Simulation summary

According to r²SCAN, Cd migration by the vacancy mechanism in Ti2AlN (P63/mmc) (on Al's site, paired with a vacancy of Al) has a Bader charge of Cd (in the lowest state) of -1.19 e, a magnetic moment of Cd (in the lowest state) of 0.01 μB, a relaxation volume (in the lowest state) of 4.8 Å³, a shortest Cd-Ti distance (in the lowest state) of 2.84 Å and a shortest Cd-Al distance (in the lowest state) of 2.95 Å.

According to r²SCAN, F on Te's site in zinc-blende CdTe (F-43m) (charge +1) has a Bader charge of Cd (mean over 2 atoms 2.2 Å from the defect's centre) of 0.81 e, a Bader charge of Te (mean over 4 atoms 4.0 Å from the defect's centre) of -0.59 e, a Bader charge of Cd (mean over 2 atoms 4.1 Å from the defect's centre) of 0.59 e, a Bader charge of Te (mean over 2 atoms 4.5 Å from the defect's centre) of -0.60 e, a Bader charge of Cd (mean over 2 atoms 4.7 Å from the defect's centre) of 0.59 e and a Bader charge of Te (mean over 2 atoms 4.8 Å from the defect's centre) of -0.58 e.